- (100)-oriented Mo4N3 surface in I4/mmm: r²SCAN specific surface energy 1.15 J/m^2
- (061)-oriented RuSi2Sr surface in Cmcm: r²SCAN specific surface energy 0.97 J/m^2
- HfTi5C3 in C2/m, (111) surface: r²SCAN specific surface energy 2.49 J/m^2
- (0001)-oriented CuS8Zr4 surface in P3m1: r²SCAN specific surface energy 0.15 J/m^2